According to GGA-PBEsol, MoSiC₂ in P3m1 ((0001) plane strained biaxially by +1.5%, remaining dimensions unchanged) has a density of states N(E) averaged over approximately EF ± 0.2 eV of 0.448 states/eV per atom.